## the gas-phase oxidative addition Ir(CH2CHCH2)(CO)3 + H2O → IrH(CH2CHCH2)(OH)(CO)3
transition-state theory with Eckart tunneling on r2SCAN-D4//ωB97X-D3(BJ) results
remark: the same calculation in ωB97M-V missed its lab check on rates; may be far slower at low pressure
log10 of the rate constant in cm³ molecule⁻¹ s⁻¹ (100 °C, high-pressure limit): -36.7
log10 of the rate constant in cm³ molecule⁻¹ s⁻¹ (200 °C, high-pressure limit): -31.8
log10 of the rate constant in cm³ molecule⁻¹ s⁻¹ (300 °C, high-pressure limit): -28.5
log10 of the rate constant in cm³ molecule⁻¹ s⁻¹ (400 °C, high-pressure limit): -26.2

## gas-phase reaction Hf(MeCp)2(CH3)2 + HOSiH2OSiH2OH → Hf(OSiH2OSiH2OH)(MeCp)(CH3)2 + MeCpH, second reactant: a molecular model of a pair of neighbouring silanols; surface modeled: silica; MeCpH: 1-methylcyclopentadiene
transition-state theory with Eckart tunneling on PW6B95-D3(BJ)//ωB97X-D3(BJ) results
remark: not checked against measurements; a proton relay through the neighboring OH wasn't searched, and can be far lower; another of the model's groups binds in the highest saddle, which may lie too low; part of the path wasn't followed, so the barrier may be higher
log10 of the rate constant in cm³ molecule⁻¹ s⁻¹ (100 °C, high-pressure limit): -24.3
log10 of the rate constant in cm³ molecule⁻¹ s⁻¹ (200 °C, high-pressure limit): -22.8
log10 of the rate constant in cm³ molecule⁻¹ s⁻¹ (300 °C, high-pressure limit): -21.9
log10 of the rate constant in cm³ molecule⁻¹ s⁻¹ (400 °C, high-pressure limit): -21.1